| Formula | Symmetry | Case | experiment | Method | Remark | Result |
|---|---|---|---|---|---|---|
| B1 zirconium mononitride | - | - | formation enthalpy -368.2 kJ/mol (cubic, 298 K) | GGA-PBEsol | doubtful: it includes the strain energy of another functional's geometry | E_form -1.96 eV per atom |
| (11-20) ordered AlP₀.₅Sb₀.₅ surface | R3m | 8.3 Å film | - | GGA-PBE | - | EA 4.18 eV |
| Tl₃SbS₃ | R3m | P replacing S, 1 in 12 | - | r2SCAN meta-GGA | - | cell length a 9.706 Å; cell parameter along the c axis 7.485 Å; average distance from the impurity site to its closest neighbour 2.501 Å; ΔV_atom/V_atom -0.234 % |
| (100) TaNbO₅ surface | Pmn2₁ | 9.5 Å film | - | DFT-LDA | - | EA 4.39 eV |